Crystal  Space group  Case  Method  Remark  Highest optical phonon frequency at Γ [cm-1]
Mg$_3$SiS$_2$F$_6$  P$\bar{3}$m1, #164  -  SevenNet-l3i5+D3(BJ) (machine-learned potential)  without LO-TO splitting  642
In$_4$Al$_3$N$_2$P$_5$  R3m, #160  -  PET-OMat-S (machine-learned potential)  without LO-TO splitting  687
C$_4$H$_4$N$_8$  P2$_1$/c, #14  at 6 GPa  r²SCAN+D3(BJ)  without LO-TO splitting  3338
HfTi3C2N2  Pmmm  -  DFT (PBEsol)  without LO-TO splitting  719